diamond cubic Si in Fd-3m, Ga migration by the vacancy mechanism, path: the lowest for long-range travel, on Si's site, paired with a vacancy of Si, charge -1
functional: r2SCAN meta-GGA
remark: it may have changed its form; this method missed its lab check
activation energy for migration in the most favorable orientation, (001) biaxial strain of -2%: 1.021 eV

rock-salt TiN in Fm-3m, Pd migration by the vacancy mechanism, path: the lowest for long-range travel, on Ti's site, paired with a vacancy of Ti
functional: DFT (PBEsol)
remark: a rival form or path lies close; it may have changed its form; not checked against measurements
activation energy for migration in the most favorable orientation, (001) biaxial strain of -2%: 3.359 eV
minimum hopping barrier among orientations at ε = -1% under uniaxial stress σ ∥ [100]: 3.116 eV
minimum hopping barrier among orientations at ε = +1% under uniaxial stress σ ∥ [100]: 2.989 eV

gallium phosphide, H(i) migration, path: the lowest for long-range travel, charge +1
functional: r2SCAN meta-GGA
remark: it may have changed its form; not checked against measurements
activation energy for migration in the most favorable orientation, (001) biaxial strain of -2%: 0.642 eV

diamond (carbon), B(i) migration, path: the lowest for long-range travel, charge -1
functional: r2SCAN meta-GGA
remark: a rival form or path lies close; it may have changed its form; this method missed its lab check
activation energy for migration in the most favorable orientation, (001) biaxial strain of -2%: 4.553 eV